| formula | case | functional | remark | result |
|---|---|---|---|---|
| clean C54 TiSi₂(001) surface | Zn atom (bonded to 2 C, and to 2 Si and 2 Ti of the surface) of intact adsorbed ZnEt2, adsorbed at a surface density of 0.64 × 10¹⁴ per cm² | PBEsol ΔSCF on r2SCAN+rVV10 geometries | its lab check passed, but had no case like this; the thin slab distorts; the surface is metastable, as it has a lower form; its calibration, in a metal, may not carry over | Zn 2p3/2 XPS peak position on a Fermi-referenced binding-energy scale calibrated with one measured line 1021.51 eV |
| bare Rh(111) slab | Zn atom (in C2H5Zn; bonded to C, and to 3 Rh of the surface) of the adsorbed product of the step ZnEt2 → ZnEt* + Et*, adsorbed at a surface density of 1.01 × 10¹⁴ per cm² | r2SCAN ΔSCF on r2SCAN+rVV10 geometries | its lab check passed, but had no case like this; its calibration, in a metal, may not carry over; the product may have lower forms | Zn 2p3/2 XPS peak position on a Fermi-referenced binding-energy scale calibrated with one measured line 1020.76 eV |
| amorphous Al₂O₃/amorphous In₃GaZn₂O₈ heterostructure | mean line of the regular Zn atoms inside the amorphous In3GaZn2O8 in a stack | HSE06 ΔSCF | one small model of the interface | EB(Zn 2p3/2) with respect to the VBM of a-In₃GaZn₂O₈, calibrated with a single experimental peak 1019.12 eV |
| bare amorphous InGaZnO4 | surface Zn atom (bonded to 3 O, and to Xe of the adsorbate; 1.9 Å below the adsorbate-free surface's top heavy atom) beside reacted XeF2 (split into Xe (on Zn) and 2 × F (on Ga)), coverage 0.86 per nm² | PBEsol ΔSCF on r2SCAN+rVV10 geometries | its lab check passed, but had no case like this; one small patch, and a learned potential made the glass; its calibration, in a metal, may not carry over; other products may be lower | EB(Zn 2p3/2) (adsorbate-free surface E_vac = 0, calibrated to one experimental line) 1027.55 eV |
| bare Ir(111) slab | Zn atom (in CH3Zn; bonded to C, and to 3 Ir of the surface) of reacted ZnMe2 (split into CH3Zn (on Ir) and CH3 (on Ir)), adsorbed at a surface density of 0.98 × 10¹⁴ per cm² | RPBE ΔSCF on r2SCAN+rVV10 geometries | its lab check passed, but had no case like this; its calibration, in a metal, may not carry over; other products may be lower | Zn 2p3/2 XPS peak position on a Fermi-referenced binding-energy scale calibrated with one measured line 1020.79 eV |
| hydroxylated wz-ZnO(0001) (5.6 μ-OH nm⁻²) | surface Zn atom (bonded to 4 O, and to O of the adsorbate; 1.1 Å below the adsorbate-free surface's top heavy atom) beside intact adsorbed MoO2Cl2, adsorbed at a surface density of 0.92 × 10¹⁴ per cm² | PBEsol ΔSCF on r2SCAN+rVV10 geometries | its lab check passed, but had no case like this; the slab has an unscreened polarization field; partly dissociated, with a bond stretched by over 18%; the slab's own field lowers the top's lines by roughly 0.2 eV against the substrate's; its calibration, in a metal, may not carry over; a bond of the surface opens | EB(Zn 2p3/2) (adsorbate-free surface E_vac = 0, calibrated to one experimental line) 1024.13 eV |
| bare (110) face of RuAl | Zn atom (bonded to 2 C, and to 2 Ru of the surface) of intact adsorbed ZnMe2, adsorbed at a surface density of 1.00 × 10¹⁴ per cm² | r2SCAN ΔSCF on r2SCAN+rVV10 geometries | its lab check passed, but had no case like this; its calibration, in a metal, may not carry over; at best metastable, as a reacted form is lower | Zn 2p3/2 XPS peak position on a Fermi-referenced binding-energy scale calibrated with one measured line 1021.23 eV |
| half-monolayer (2×1) phase of O in triply coordinated sites on Mo(110) | Zn atom (in C2H5Zn; bonded to C, and to 3 Mo of the surface) of reacted ZnEt2 (split into C2H5Zn (on Mo) and C2H5 (on Mo)), adsorbed at a surface density of 0.89 × 10¹⁴ per cm² | r2SCAN ΔSCF on r2SCAN+rVV10 geometries | its lab check passed, but had no case like this; its calibration, in a metal, may not carry over; other products may be lower | Zn 2p3/2 XPS peak position on a Fermi-referenced binding-energy scale calibrated with one measured line 1021.39 eV |